r2SCAN+U run on Sr6Ni2RuO12 (C2/m) finished: G = 67.5 GPa, Young's modulus E = 171 GPa, transverse contraction ratio = 0.27, calculated density = 5.60 g/cm^3, bulk modulus B = 121 GPa, elastic anisotropy (universal index) = 0.02
r2SCAN+U run on olivine-type lithium iron(II) arsenate finished: G = 44.1 GPa, Young's modulus E = 114 GPa, transverse contraction ratio = 0.29, calculated density = 4.27 g/cm^3, bulk modulus B = 89.3 GPa, elastic anisotropy (universal index) = 0.30
r2SCAN run on Hf5MoZn4 (P4/mmm) finished: G = 60.5 GPa, Young's modulus E = 157 GPa, transverse contraction ratio = 0.30, calculated density = 11.6 g/cm^3, bulk modulus B = 129 GPa, elastic anisotropy (universal index) = 0.58
r2SCAN+rVV10 run on C9H10HoNO9 (P-1) finished: G = 13.3 GPa, Young's modulus E = 33.1 GPa, transverse contraction ratio = 0.24, calculated density = 2.51 g/cm^3, bulk modulus B = 17.8 GPa, elastic anisotropy (universal index) = 3.8